We ran DFT-r2SCAN on InCs4F5 in I4, No. 79 and found that its ρ is 4.814 g/cm³, its average nearest-neighbor distance is 2.690 Å, its unit cell dimension a is 9.152 Å, its unit-cell parameter c is 6.107 Å and its mean first-shell distance at the In site is 2.146 Å.
We ran DFT-r2SCAN on Mg4ZnS2SeTe2 in Cm and found that its ρ is 3.510 g/cm³, its average nearest-neighbor distance is 2.502 Å, its unit cell dimension a is 14.13 Å, its b-axis length is 4.215 Å, its unit-cell parameter c is 10.36 Å and its cell angle beta (conventional cell) is 120.6 degrees.
When CaSrRbCsAs2 in Pmm2, No. 25 is calculated with DFT-r2SCAN, the ρ is 3.574 g/cm³, the average nearest-neighbor distance is 3.227 Å, the mean nearest-neighbour (NN) separation for rubidium is 3.569 Å and the mean nearest-neighbour (NN) separation for cesium is 3.591 Å.
We ran DFT-r2SCAN on PbSnZnBeSb4 in I-4, No. 82 and found that its ρ is 6.050 g/cm³, its average nearest-neighbor distance is 2.591 Å, its unit cell dimension a is 6.232 Å, its unit-cell parameter c is 12.54 Å and its avg. NN distance at the Sb site (4 neighbors) is 2.716 Å.
When Pt2NbMg in Cmmm, No. 65 is calculated with DFT-r2SCAN, the ρ is 13.31 g/cm³, the average nearest-neighbor distance is 2.779 Å and the mean separation ⟨d⟩ between niobium and its 12 closest neighbors is 2.836 Å.
We ran DFT-r2SCAN on PbSr4Te4Se in Cm, No. 8 and found that its ρ is 5.307 g/cm³, its average nearest-neighbor distance is 3.235 Å, its unit cell dimension a is 14.76 Å, its b-axis length is 6.594 Å, its unit-cell parameter c is 10.43 Å and its cell angle beta (conventional cell) is 135.0 degrees.
We ran DFT-r2SCAN on BiKCsF6 in P3m1, No. 156 and found that its ρ is 4.993 g/cm³, its average nearest-neighbor distance is 2.308 Å, its unit cell dimension a is 6.400 Å, its unit-cell parameter c is 4.640 Å, its mean separation ⟨d⟩ between cesium and its 12 closest neighbors is 3.141 Å and its mean separation ⟨d⟩ between potassium and its 12 closest neighbors is 3.052 Å.
We ran DFT-r2SCAN on SnCuMgLi in F-43m, No. 216 and found that its ρ is 5.373 g/cm³, its average nearest-neighbor distance is 2.778 Å, its unit cell dimension a is 6.415 Å and its avg. NN distance at the Cu site (8 neighbors) is 2.778 Å.
We ran DFT-PBEsol on BiMn2BaAs in I4mm, No. 107 (remark: not the ground state) and found that its ρ is 7.959 g/cm³, its average nearest-neighbor distance is 2.623 Å, its unit cell dimension a is 3.927 Å, its unit-cell parameter c is 14.37 Å and its avg. NN distance at the Bi site (4 neighbors) is 2.667 Å.
When AuCu3N in Pm-3m, No. 221 is calculated with DFT-r2SCAN, the ρ is 11.13 g/cm³, the average nearest-neighbor distance is 2.119 Å, the unit cell dimension a is 3.913 Å and the avg. NN distance at the Cu site (2 neighbors) is 1.957 Å.
When Sn16Sr7Ba in Pm, No. 6 is calculated with DFT-PBEsol, the ρ is 5.907 g/cm³, the average nearest-neighbor distance is 3.104 Å, the unit cell dimension a is 9.185 Å, the b-axis length is 6.977 Å, the unit-cell parameter c is 11.63 Å and the cell angle beta (conventional cell) is 90.90 degrees.
We ran DFT-r2SCAN on MnCo2Ge in Fm-3m (-3% biaxial strain in the (001) plane) and found that its ρ is 9.097 g/cm³, its average nearest-neighbor distance is 2.444 Å, its minimum first-shell distance around Co is 2.444 Å, its d_max from Co to its first coordination shell is 2.444 Å and its strain perpendicular to the (001) plane is 3.647 %.
When Hg3CdSe4 in Cm, No. 8 is calculated with DFT-r2SCAN, the ρ is 7.270 g/cm³, the average nearest-neighbor distance is 2.668 Å, the unit cell dimension a is 16.14 Å, the b-axis length is 4.368 Å, the unit-cell parameter c is 7.549 Å and the cell angle beta (conventional cell) is 117.9 degrees.
When CoMn2Ge in F-43m, No. 216 ((001) plane strained biaxially by -1%) is calculated with DFT-r2SCAN (remark: doubtful: the run may have ended in a false, metastable or unconverged electronic or spin state), the ρ is 7.612 g/cm³, the average nearest-neighbor distance is 2.577 Å and the strain perpendicular to the (001) plane is 2.000 %.
When Pb4HgSSe4 in R3m is calculated with DFT-HSE06, the ρ is 6.292 g/cm³, the average nearest-neighbor distance is 2.799 Å, the unit cell dimension a is 4.305 Å, the unit-cell parameter c is 67.94 Å and the avg. NN distance at the Pb site (4 neighbors) is 2.974 Å.
When AuPSe2 in P1 is calculated with r2SCAN+D3(BJ), the ρ is 6.773 g/cm³, the average nearest-neighbor distance is 2.221 Å and the mean nearest-neighbour (NN) separation for selenium is 2.197 Å.
When Mg4IrAgGe2 in P-6m2 is calculated with DFT-r2SCAN, the ρ is 6.206 g/cm³, the average nearest-neighbor distance is 2.649 Å, the unit cell dimension a is 4.388 Å, the unit-cell parameter c is 8.708 Å and the avg. NN distance at the Ag site (3 neighbors) is 2.533 Å.
When NbMo3 in Immm is calculated with DFT-r2SCAN, the ρ is 9.788 g/cm³, the average nearest-neighbor distance is 2.742 Å, the unit cell dimension a is 3.182 Å, the b-axis length is 4.502 Å, the unit-cell parameter c is 9.017 Å and the avg. NN distance at the Nb site (14 neighbors) is 2.942 Å.
We ran DFT-r2SCAN on Ni2Ga2Pb in P-3m1 and found that its ρ is 9.550 g/cm³, its average nearest-neighbor distance is 2.412 Å, its unit cell dimension a is 4.380 Å, its unit-cell parameter c is 4.856 Å and its avg. NN distance at the Pb site (6 neighbors) is 2.625 Å.
We ran DFT-PBEsol on Co4Lu2GdLaSi4 in Imm2, No. 44 and found that its ρ is 8.102 g/cm³, its average nearest-neighbor distance is 2.493 Å, its unit cell dimension a is 5.473 Å, its b-axis length is 5.479 Å, its unit-cell parameter c is 13.59 Å and its mean separation ⟨d⟩ between lanthanum and its 18 closest neighbors is 3.374 Å.
We ran DFT-r2SCAN on fcc Pd and found that its ρ is 11.84 g/cm³, its average nearest-neighbor distance is 2.764 Å, its unit cell dimension a is 3.908 Å and its mean separation ⟨d⟩ between palladium and its 12 closest neighbors is 2.764 Å. Measurements on it find a density of 12.02 g/cm³ (wrought metal) and a = 3.89 Å (native mineral).
We ran DFT-r2SCAN on SnTi3C in Pm-3m, No. 221 and found that its ρ is 6.020 g/cm³, its average nearest-neighbor distance is 2.290 Å, its unit cell dimension a is 4.230 Å and its avg. NN distance at the Sn site (12 neighbors) is 2.991 Å.
We ran DFT-HSE06 on ZnNaAs in P-6m2, No. 187 and found that its ρ is 3.930 g/cm³, its average nearest-neighbor distance is 2.710 Å, its unit cell dimension a is 4.159 Å, its unit-cell parameter c is 4.606 Å and its avg. NN distance at the Zn site (3 neighbors) is 2.401 Å.
We ran DFT-r2SCAN on Sn2Co in Fm-3m, No. 225 ((001) plane strained biaxially by +1%) and found that its ρ is 8.393 g/cm³, its average nearest-neighbor distance is 2.671 Å, its minimum first-shell distance around Sn is 2.671 Å, its d_max from Sn to its first coordination shell is 2.671 Å and its strain perpendicular to the (001) plane is -0.699 %.
We ran DFT-r2SCAN on Nb2HfO7 in Pa-3, No. 205 and found that its ρ is 4.069 g/cm³, its average nearest-neighbor distance is 1.856 Å, its unit cell dimension a is 9.195 Å and its avg. NN distance at the Nb site (4 neighbors) is 1.843 Å.
When Ca4GeTe5 in I4/mmm is calculated with DFT-r2SCAN, the ρ is 4.598 g/cm³, the average nearest-neighbor distance is 3.123 Å, the unit cell dimension a is 4.457 Å, the unit-cell parameter c is 31.67 Å and the avg. NN distance at the Ge site (6 neighbors) is 3.124 Å.
When TlIn4Cl2Br3 in C2/m is calculated with DFT-r2SCAN, the ρ is 4.638 g/cm³, the average nearest-neighbor distance is 3.218 Å, the unit cell dimension a is 15.41 Å, the b-axis length is 4.634 Å, the unit-cell parameter c is 11.20 Å and the cell angle beta (conventional cell) is 119.3 degrees.
We ran DFT-PBEsol on Al4CuIr in I422 and found that its ρ is 6.700 g/cm³, its average nearest-neighbor distance is 2.545 Å, its mean separation ⟨d⟩ between copper and its 10 closest neighbors is 2.559 Å and its mean separation ⟨d⟩ between iridium and its 10 closest neighbors is 2.559 Å.
When NiGe2 in Fm-3m, No. 225 is calculated with DFT-r2SCAN, the ρ is 7.393 g/cm³, the average nearest-neighbor distance is 2.460 Å, the unit cell dimension a is 5.680 Å and the avg. NN distance at the Ge site (4 neighbors) is 2.460 Å.
We ran DFT-r2SCAN on Al3NiWNb in R3m, No. 160 and found that its ρ is 8.132 g/cm³, its average nearest-neighbor distance is 2.533 Å, its mean separation ⟨d⟩ between tungsten and its 16 closest neighbors is 2.929 Å and its mean separation ⟨d⟩ between niobium and its 16 closest neighbors is 2.929 Å.
When GaNiTi4C2 in P-6m2, No. 187 is calculated with DFT-r2SCAN, the ρ is 5.543 g/cm³, the average nearest-neighbor distance is 2.254 Å, the unit cell dimension a is 3.041 Å, the unit-cell parameter c is 12.87 Å and the avg. NN distance at the Ti site (3 neighbors) is 2.118 Å.
When Zn5MgTe2Se4 in Cm, No. 8 is calculated with DFT-r2SCAN, the ρ is 5.049 g/cm³, the average nearest-neighbor distance is 2.500 Å, the unit cell dimension a is 21.71 Å, the b-axis length is 4.131 Å, the unit-cell parameter c is 6.764 Å and the cell angle beta (conventional cell) is 90.23 degrees.